a-HfO₂ with a surface OH coverage of 6.7 per nm², reaction Hf(NEtMe)4 → HfC12H32N4(H)* (in which the surface's O-H bond parts, with what it took from the surface in brackets; Hf(NEtMe)4 = tetrakis(ethylmethylamido)hafnium) at a full inhibitor layer of (dimethylamino)trimethylsilane (bound by SiMe3(NMe2) + H* → SiC3H9* + C2H7N; 2.5 per nm²), A = 1.19 nm², P = 10 Pa | transition-state theory on r2SCAN+rVV10 (remark: not checked against measurements; a product has no bond to the surface, and might desorb; an unconfirmed saddle; one patch of a glass that a learned potential made; the product can fall back, so it assumes a further step that takes 1 s; with estimated vibrations) | log10(net TOF / s⁻¹) at 150 °C, without competing reactions -13.1 | log10(net TOF / s⁻¹) at 250 °C, without competing reactions -14.1 | log10(net TOF / s⁻¹) at 350 °C, without competing reactions -14.8
pristine TiN(100), bis(ethylcyclopentadienyl)ruthenium adsorbed on a full inhibitor layer of phenylphosphonic acid (bound by PhPO3H2 → PC6H6O3* + ½ H2; 4.5 per nm²), A = 1.78 nm², P = 10 Pa | transition-state theory on optB88-vdW//r2SCAN+rVV10 (remark: not checked against measurements; its electronic state is in doubt; with estimated vibrations) | log10 of the equilibrium fractional coverage by the intact molecule at 250 °C, ignoring reactions -5.8
a-SiO₂ with a surface OH coverage of 4.1 per nm², reaction O-H* + Ir(MeCp)(chd) → O-Ir(MeCp)(chd·H)* (Ir(MeCp)(chd) = (1,3-cyclohexadiene)(methylcyclopentadienyl)iridium) at a full inhibitor layer of (dimethylamino)trimethylsilane (bound by SiMe3(NMe2) + H* → SiC3H9* + C2H7N; 2.8 per nm²), less one molecule per cell,, A = 1.45 nm², P = 10 Pa | transition-state theory on optB88-vdW//r2SCAN+rVV10 (remark: not checked against measurements; one patch of a glass that a learned potential made; the slab has a lower form; with estimated vibrations) | log k (base 10, k in s⁻¹) for the surface reaction from the adsorbed state at 250 °C -7.7
bare W(110) surface, reaction MoO2Cl2 → MoO2Cl* + Cl* at a full inhibitor layer of butanethiol (bound by BuSH → C4H9S* + ½ H2; 6.1 per nm²), less one molecule per cell,, A = 1.48 nm², P = 10 Pa | transition-state theory on r2SCAN+rVV10 (remark: not checked against measurements; from a constrained structure, not a true saddle; the adsorbed precursor is ionized, so this holds only at about one per cell; the inhibitors move aside, over an unknown barrier; the reference layer relaxed to a lower form; the top may be a constrained point on the way into the layer; with estimated vibrations) | log10(A / s⁻¹) for the reaction from the adsorbed state at 400 °C 12.2 | log k (base 10, k in s⁻¹) for the surface reaction from the adsorbed state at 400 °C 10.4